Calculated properties

cubic ZrN(100) on top of orthorhombic BaGeO₃(001) | r2SCAN+rVV10 | shortest nearest-neighbor distance across the interface: 2.21 Å | interface dipole Δ: 1.02 eV
TaSi2 on CdZnTe2(110) | DFT (r2SCAN) | interfacial energy per unit area (γ_int): 1.64 J/m^2
orthorhombic PbBr₂(001) on top of tetragonal BaTiO₃(100) | r2SCAN+rVV10 | work per unit area to separate the interface into two free surfaces: 0.636 J/m^2 | shortest nearest-neighbor distance across the interface: 2.48 Å | interface dipole Δ: 0.126 eV
Fd-3m C(110) on Ia-3 Sc2O3(110) | r2SCAN+rVV10 with HSE06 band edges | valence band step from the substrate to the film: 1.69 eV | conduction band step from the substrate to the film: 1.30 eV
AlPt₃ in P4/mbm | DFT (r2SCAN) | volume: 14.8 Å³ per atom
β′-TaRu(111)/α-BaCu₂S₂(100) | r2SCAN+rVV10 with HSE06 band edges (remark: this method failed a lab check: a barrier's change between two metals on one substrate) | E_c − E_F at the interface: 0.786 eV | E_F − E_v at the interface: 1.25 eV
Cmm2 V2MoO8(010) on R-3c Al2O3(0001) | r2SCAN+rVV10 with HSE06 band edges | valence band step from the substrate to the film: -0.739 eV | conduction band step from the substrate to the film: -6.99 eV
C40 NbGe₂(10-10)/tetragonal MgF₂(110) | r2SCAN+rVV10 with HSE06 band edges (remark: this method failed a lab check: a barrier's change between two metals on one substrate) | E_c − E_F at the interface: 2.09 eV | E_F − E_v at the interface: 7.55 eV
Pm-3m Mg3NF3(100) on Fd-3m Ge(100) | r2SCAN+rVV10 | shortest nearest-neighbor distance across the interface: 2.26 Å | interface dipole Δ: -2.65 eV
monoclinic ZnWO₄(110) on top of cubic BaSnO₃(110) | r2SCAN+rVV10 | work per unit area to separate the interface into two free surfaces: 1.49 J/m^2 | shortest nearest-neighbor distance across the interface: 1.84 Å | interface dipole Δ: 1.72 eV
ZnₓCd₁₋ₓTe (x = 0.0625)/Cd₀.₆₈₇₅Mg₀.₃₁₂₅S₀.₂₅Te₀.₇₅ interface, coherently strained to (001)-oriented CdTe | HSE06 + SOC | conduction band step from the first layer to the second layer: 0.00937 eV | valence band step from the second layer to the first layer: 0.217 eV | computed bandgap of the first layer: 1.27 eV | computed bandgap of the second layer: 1.50 eV
Ta on GaAs(001) | r2SCAN with HSE06 band edges (remark: this method failed a lab check: a barrier's change between two contacts on one III–V crystal; this method failed a lab check: a barrier's change between two nitrides or other such compounds on Si or Ge) | E_c − E_F at the interface: 0.662 eV | E_F − E_v at the interface: 0.563 eV; vs measured: Ta on GaAs: Schottky barrier for electrons 0.85 eV (300 K, n-type; average where reported values spread)
cubic LaTe(100) on top of orthorhombic BaAu₂P₄(001), lattice match 2 | r2SCAN+rVV10 | shortest nearest-neighbor distance across the interface: 2.87 Å
tetragonal CuInSe₂(101) covered by 4H-CdBr₂(0001) [4H polytype] | r2SCAN+rVV10 with HSE06 band edges | valence band step from the substrate to the film: -2.27 eV | conduction band step from the substrate to the film: 0.873 eV
TiN(001) coating on Y₂O₃(110) | r2SCAN+rVV10 | interfacial separation: 2.19 Å
body-centered tetragonal In(101) on top of tetragonal Bi₂OS₂(001) | r2SCAN+rVV10 (remark: this method failed a lab check: work of separation) | work per unit area to separate the interface into two free surfaces: 0.486 J/m^2